First-principles data

TASK run on F_i near the a-HfO2/a-InGa3Zn2O8 interface, in HfO2 (amorphous), d = 0.1 Å from interface 1, bonded neighbours 1 Hf + 1 Zn and 2 Hf + 1 Zn in charge states +1 and -1, respectively (remark: one site in one model; one charge is only metastable; the glass itself may hold the carrier; involves a charge at which the stack's own anions bond to each other; the same calculation in HSE06 missed its lab check) finished: Fermi level above the amorphous InGa3Zn2O8 VBM at which charge states +1 and 0 have equal formation energy = -0.22 eV